Simulation summary

Task: estimate the DFT (PBE) result for marcasite-type RuSb2 (space group Pnnm) ((100) in-plane biaxial strain of +1.5%).
Answer: lowest optical phonon at the zone centre (negative if imaginary) 86.25 cm⁻¹

Task: estimate the PET-OMat-S (machine-learned potential) result for W3MoO12 (space group I4mm).
Answer: volume 14.3 Å³ per atom

Task: estimate the GFN1-xTB (tight binding) result for GeSi9 (space group R3m).
Answer: transverse speed of sound in a polycrystal 4.307 km/s and elastic Debye temperature 507.9 K

Q: What does DFT-LDA give for PAsO4 (space group Pnma) ((100) in-plane biaxial strain of -3%)?
A: The hole mass (harmonic mean over directions) is 2.374 m_e, the energy relative to the unstrained cell is 10.85 meV/atom and the mean in-plane stress, positive in tension is -5.062 GPa.

Task: estimate the DFT (PBE) result for MnFe4Ni11 (space group Cm) ((010) in-plane biaxial strain of +1.2%).
Answer: volume 11.4 Å³ per atom

Q: What does DFT (PBEsol) give for MnFe3 (space group Pmm2) ((010) in-plane biaxial strain of -0.8%)?
A: The longest distance from Mn to its first shell of neighbours is 2.434 Å and the strain normal to the (010) plane is 0.368 %.

Q: What does PET-OMAD-S (machine-learned potential) give for Ta6ZrC7 (space group Immm)?
A: The shear modulus (Hill average) is 155.7 GPa, the Young's modulus (Hill average) is 396.8 GPa, the Poisson's ratio (Hill average) is 0.274, the longitudinal speed of sound in a polycrystal is 6.109 km/s, the transverse speed of sound in a polycrystal is 3.406 km/s and the elastic Debye temperature is 505.5 K.

Task: estimate the WC result for fcc Ni.
Answer: net moment 0.62 μB per atom
Experiment gives Ni (Fm-3m) a saturation moment per atom of 0.62 μB (fcc).

Q: What does GFN1-xTB (tight binding) give for Al4P3As (space group Amm2)?
A: The lowest optical phonon at the zone centre (negative if imaginary) is 68.57 cm⁻¹.

Q: What does r2SCAN meta-GGA give for WTiSe4 (space group P-6m2)?
A: The density of states within about 0.2 eV of the Fermi level is 0.230 states/eV per atom.

Q: What does DFT (PBEsol) give for HfTi3Si4 (space group Pmmm) (uniaxial [010] strain of +1%)?
A: The density of states within about 0.2 eV of the Fermi level is 0.566 states/eV per atom, the energy relative to the unstrained cell is 0.433 meV/atom and the uniaxial stress, positive in tension is 0.839 GPa.

Task: estimate the PBE+D4 result for Ga2Al3As5 (space group I-4m2).
Answer: theoretical band gap 1.16 eV

Task: estimate the PET-OMAD-S (machine-learned potential) result for Mg2PI (space group P3m1).
Answer: lowest optical phonon at the zone centre (negative if imaginary) 51.38 cm⁻¹

Q: What does LAK give for rutile GeO2?
A: The mean electron mass is 0.25 electron masses.

Task: estimate the PBEsol0 result for B3 AlAs ((001) in-plane biaxial strain of +1.5%).
Answer: theoretical band gap 2.54 eV
Experiment gives unstrained AlAs (F-43m) a band gap of 2.2 eV (298 K).

Task: estimate the optB88-vdW result for Zr2FePt3 (space group R-3m) (remark: doubtful).
Answer: volume 16.7 Å³ per atom